According to r2SCAN, trigonal CsFeAlH6 in P312, no. 149 has a Bader partial charge averaged over Cs sites of 0.81 e, a Bader partial charge averaged over Fe sites of 0.43 e, a Bader partial charge averaged over Al sites of 2.36 e and a Bader partial charge averaged over H sites of -0.60 e.

According to r2SCAN, trigonal Mg3Cu2 in P-3m1, no. 164 has a calculated band gap Eg of 0.00 eV.